{"formula": "monoclinic RhLaGe", "sg": "P2₁/c", "xc": "r2SCAN", "La 5d electron count per atom (filled states)": 2.0, "centre of gravity of the occupied La 5d states with respect to the Fermi energy [eV]": -2.56, "La 4f electron count per atom (filled states)": 0.2, "centre of gravity of the occupied La 4f states with respect to the Fermi energy [eV]": -1.87, "Rh 4d electron count per atom (filled states)": 8.4, "centre of gravity of the occupied Rh 4d states with respect to the Fermi energy [eV]": -2.75}
{"formula": "orthorhombic ordered Ta₁.₅Nb₁.₅Ir", "sg": "Pmm2", "xc": "r2SCAN", "real dielectric function ε1(633 nm)": 0.68, "imaginary part of the relative permittivity at 633 nm": 39}